crystal & system & method & Ir-F distance (breaking bond) [Å] & Ir-F Mayer bond order (breaking bond) & H-S distance (breaking bond) [Å] & H-S Mayer bond order (breaking bond) & Ir-S distance (forming bond) [Å] & Ir-S Mayer bond order (forming bond) \\
\hline
transition state for conversion of IrF$_{6}$ and CH$_{3}$SH into Ir(CH$_{3}$S)F$_{5}$ and HF by homogeneous vapor-phase protonolysis & doublet PES & ωB97X-D3(BJ) & 2.09 & 0.48 & 1.52 & 0.62 & 2.38 & 0.85 \\